Simulation summary

wurtzite zinc oxide (P63mc, no. 186), 2.5 GPa by r2SCAN => calculated VBM–CBM gap 1.29 eV; vs lab value: ZnO (wurtzite, P63mc) at ambient pressure: band gap = 3.37 eV
rock-salt NaBr (Fm-3m), -1% uniaxial strain along [001] by r2SCAN+D3(BJ) => calculated VBM–CBM gap 5.11 eV; vs lab value: unstrained NaBr (NaCl structure, Fm-3m): band gap = 7.5 eV (approximate value)